First-principles data

InGaZnO4 in the amorphous state, O atom (neighbours Ga at 1.83 Å (which has 4 O), Zn at 1.87 Å (4 O), In at 2.18 Å (6 O)), defect-free, quenched sample 2, 1 eV broadening, energy scale calibrated to ZnO's measured peak; LAK with a full core hole on r2SCAN geometries (remark: not checked against measurements; a learned potential made the glass); peak absorption cross section at the oxygen K edge (1st peak out of 4): 0.78 Mb; O K-edge XAS peak cross-section (peak 2 of 4): 0.98 Mb; O K-edge NEXAFS cross section at the 3rd of 4 maxima: 0.42 Mb; O K-edge XAS intensity at the top of peak 4 of 4 (as a cross section): 0.40 Mb